First-principles data

Task: estimate the HSE result for gold on the palladium site (4-fold site) in Ca$_2$MgPd$_3$As$_4$ in P-4m2, No. 115 (1 in 12).
Answer: average DOS within approximately ±0.4 eV of the Fermi level 0.295 states/eV per atom